- PbBPO5 (space group P3121): PBEsol onset of strong absorption (10 per μm) 4.869 eV, reflectance at 589 nm 11.19 %, refractive index at 589 nm 2.005, extinction coefficient at 589 nm 0.000, refractive index at 193 nm 2.591, extinction coefficient at 193 nm 0.926
- Pt4GeTe5 (space group R-3m, rhombohedral): PBEsol energy of formation -0.16 eV per atom